Simulation summary

| Formula | System | Method | Remark | Result |
|---|---|---|---|---|
| CF3C(O)CO adsorbed on the Ir(100) surface | - | RPBE//rev-vdW-DF2 | the same calculation in rev-vdW-DF2 missed its lab check | formation energy referenced to gas-phase H2O, CH4, HF and H2 7.24 eV |
| O-precovered Mo(110) (8.0 O per nm²) with adsorbed CH2OH | slab cell with a surface area of 1.12 nm² | RPBE//rev-vdW-DF2 | the same calculation in rev-vdW-DF2 missed its lab check on clean surfaces | ΔEf (vs. CH4(g), H2O(g), H2(g)) 1.74 eV; adsorption energy penalty vs. the clean surface (positive = weaker binding) 0.41 eV |
| Pt(CH2CCH2) adsorbed on the Pt(111) surface | - | optB88-vdW//rev-vdW-DF2 | the same calculation in rev-vdW-DF2 missed its lab check | E_f [reference phases: Pt(s), CH4(g), H2(g)] 3.17 eV |
| Si on C's site near the interface of nitrided SiO2 on the polar faces of 4H-SiC | 0.4 Å into the 4H-SiC from interface 2, the C face, (000-1), of 4H-SiC against nitrided SiO2, at a site bonded to 1 O + 3 Si, Fermi level at the VBM of 4H-SiC, against Si and graphite | r²SCAN | one site in one model; includes a wider rearrangement of the stack; not converged with the cell's size; not checked against measurements | E^f (q = +2) 0.98 eV |
| V_O near the Al2O3/In0.5Ga0.5As(001) interface (As-terminated In0.5Ga0.5As) | 5.2 Å into the amorphous Al2O3 from interface 1, the upper As-terminated (001) face of In0.5Ga0.5As against Al2O3, at a site bonded to 3 Al, Fermi level at the VBM of In0.5Ga0.5As, against O2 molecules | r²SCAN | one site in one model; not converged with the cell's size; a lower structure may be missing; not checked against measurements | E^f (q = +2) 5.34 eV |
| H interstitial near the amorphous HfO2/monolayer WS2 interface | 4.3 Å into the amorphous HfO2 from interface 1, bonded to 1 Hf + 1 O at charge +1, bonded to 2 Hf at charge -1, Fermi level at the VBM of monolayer WS2, against H2 molecules | r2SCAN+rVV10 | one site in one model; its depth differs with its charge; not checked against measurements | E^f (q = -1) 2.66 eV |
| Rh(cyclo[CCHCHCHCH])(CH2CHCHCH2)/Rh(100) | - | optB88-vdW//rev-vdW-DF2 | the same calculation in rev-vdW-DF2 missed its lab check; an adsorbate's ring lies on the surface, and has nearly left its metal | E_f [reference phases: Rh(s), CH4(g), H2(g)] 6.86 eV |
| atomic Si adsorbed on Si-terminated tetragonal MoSi2(112) precovered with 14.5 O per nm² | slab cell with a surface area of 1.24 nm² | optB88-vdW//rev-vdW-DF2 | the same calculation in rev-vdW-DF2 missed its lab check on clean surfaces; the surface itself rearranges; the layer rearranges into a higher form than its reference, and a lower one may exist; the layer has a lower arrangement that the search missed; may include a further rebuilding of the surface | formation energy with SiH4(g) and H2(g) as reference states 1.01 eV; adsorption energy penalty vs. the clean surface (positive = weaker binding) 1.03 eV |
| a Si vacancy near the interface of SiO2 on Si0.75Ge0.25(001) strained to Si | 3.5 Å into the Si0.75Ge0.25 from interface 1, at a site bonded to 1 Ge + 3 Si, Fermi level at the VBM of Si0.75Ge0.25, against Si | HSE06 | one site in one model; a nearby site is lower; a lower state of another sort isn't counted; not checked against measurements | E^f (q = +1) 4.32 eV; E^f (q = -2) 5.12 eV |
| CH2C(O)CHCC(ads) on NiAl(100) with Al termination | - | optB88-vdW//rev-vdW-DF2 | the same calculation in rev-vdW-DF2 missed its lab check | ΔEf (vs. CH4(g), H2O(g), H2(g)) 3.92 eV |
| interstitial O near the interface of ZrO2/SiO2 on Si(001) | 0.2 Å into the amorphous SiO2 from interface 3, the second interface of SiO2 with ZrO2, bonded to 1 O + 2 Zr at charge 0, bonded to 2 Zr at charge -2, Fermi level at the VBM of Si, against O2 molecules | HSE06 | one site in one model; the defect moves or rebonds away from this site; not converged with the cell's size; its depth differs with its charge; not checked against measurements | E^f (q = -1) 0.70 eV; E^f (q = -2) -0.65 eV |
| oxygen vacancy (V_O) close to the interface between amorphous HfO2 and amorphous Al2O3 | 1.9 Å from interface 1 in a-Al2O3, coordinated by 3 Al, EF at the a-HfO2 VBM, chemical potential referenced to O2 molecules | HSE06 | one site in one model; not converged with the cell's size; a lower structure may be missing; not checked against measurements | E^f (q = +2) -1.81 eV |